Calculated properties

According to WC, tetragonal PbSi4C5 (space group #82) (remark: doubtful: it includes the strain energy of another functional's geometry) has an energy of formation of 0.15 eV per atom.

According to DFT (PBEsol), monoclinic KSeAsS (space group #9) has an energy of formation of -0.62 eV per atom.

At the PBEsol+D4 level, tetragonal RbKMgH4 (space group #107) (under 5 GPa pressure) shows a volume of 13.5 Å³ per atom.

According to rSCAN, cubic ScAuZnAl (space group #216) has a volume of 16.9 Å³ per atom.

At the mBEEF level, TiSiO4 (space group I-4) shows a calculated band gap of 4.64 eV.

At the rev-vdW-DF2 level, cubic Mo6AlSi (space group #200) shows a density of states within about 0.2 eV of the Fermi level of 0.508 states/eV per atom.

According to DFT (PBEsol), TiSi4TaC6 (space group P3m1) (-1.2% biaxial strain in the (10-10) plane) has an energy relative to the unstrained cell of 4.570 meV/atom and a mean in-plane stress, positive in tension of -5.504 GPa.

According to r2SCAN meta-GGA, monoclinic LuScGa4S8 (space group #12) has a lowest optical phonon at the zone centre (negative if imaginary) of 46.14 cm⁻¹.

At the MS0 level, cubic Cd2Ge (space group #225) shows a density of states within about 0.2 eV of the Fermi level of 0.234 states/eV per atom and a mean Fermi velocity of 9.978 10⁵ m/s.

According to DFT (PBEsol), hexagonal ZrNbN2 (space group #174) (remark: without LO-TO splitting) has a top optical phonon of 684 cm⁻¹.

At the DD-RSH-CAM level, CdI2-type VI2 (+3% [1-100] uniaxial strain) shows a net moment of 1.00 μB per atom.

At the PET-OMat-S (machine-learned potential) level, tetragonal VNi2Si2 (space group #127) shows a volume of 11.7 Å³ per atom.